Computed values

orthorhombic TiW2Ta3 [Cmm2] | r2SCAN meta-GGA | volume per atom 17.1 A^3/atom
γ′-AlNi3 [Pm-3m] | PET-OMat-S (machine-learned potential) | volume per atom 11.2 A^3/atom